Calculated properties

We ran WC on Na5LiS6 (space group Amm2) ((010) plane strained biaxially by +0.8%) and found that its hole effective mass mh* harmonically averaged over directions is 0.958 m₀, its ΔE vs. the undeformed cell is 0.551 meV per atom and its mean in-plane stress (negative in compression) is 0.508 GPa.
When ZrTi3O8 (space group C2/m) (at a pressure of 6 GPa) is calculated with DFT-LDA, the calculated Eg^dir is 1.994 eV.
When V4CrN5 (space group I4/m) is calculated with SevenNet-l3i5 (machine-learned potential), the lowest zone-center optical phonon frequency (negative if imaginary) is -88.87 cm⁻¹.
We ran PET-OMat-S (machine-learned potential) on NbIr3 (space group Pm-3m) (remark: without LO-TO splitting) and found that its ω_max(Γ) is 160 cm⁻¹.
We ran GGA-PBEsol on Co3Pd3Ni2 (space group Pmm2) and found that its DOS near EF (about ±0.2 eV) is 1.221 states/eV per atom, its spin polarization near the Fermi level is -76.30 % and its largest atomic spin magnetic moment is 1.872 μB.
We ran SevenNet-0 (machine-learned potential) on HfZrN2 (space group P4/nmm) ((001)-plane biaxial strain: +2%, cell clamped out of plane) and found that its ΔE vs. the undeformed cell is 17.62 meV per atom and its mean in-plane stress (negative in compression) is 11.20 GPa.
When Li2Cd2NAs (space group R3m) (at a pressure of 15 GPa) is calculated with GGA-PBEsol, the V/N is 13.9 A^3/atom.
When Ba2MnNiO6 (space group P4/mmm) (+0.5% uniaxial strain along [110]) is calculated with GGA-PBE, the net magnetic moment μ is 0.40 Bohr magnetons per atom.
When WMo3S2Se6 (space group Cm) ((100)-plane biaxial strain: -4.5%, cell clamped out of plane) is calculated with GLLB-SC, the calculated band-gap energy is 1.38 eV.
We ran MACE-MPA-0 (machine-learned potential) on L1₀-ordered AuAg (uniaxial [100] strain of -1.5%) and found that its V/N is 17.9 A^3/atom.
We ran GGA-PBEsol on TaVS8 (space group P422) (fixed TaNbS8 cell) and found that its spin polarization near the Fermi level is 10.78 %.
We ran rSCAN on Pb2FeCoO6 (space group Fm-3m) (at 12 GPa) and found that its net magnetic moment μ is 0.49 Bohr magnetons per atom.